SiH3SiH2 on Mo(321) with 7.2 preadsorbed Cl atoms per nm², slab cell with a surface area of 1.11 nm² | rev-vdW-DF2 (remark: the layer rearranges into a higher form than its reference, and a lower one may exist; an adsorbate has partly split; an adsorbed state may be short-lived) | d_min(Si–Mo), adsorbate Si to surface Mo 2.53 Å | d_min(H–Mo), adsorbate H to surface Mo 1.83 Å | longest Si–H bond in the adsorbed species 1.70 Å | Si–Si bond length in the adsorbate 2.76 Å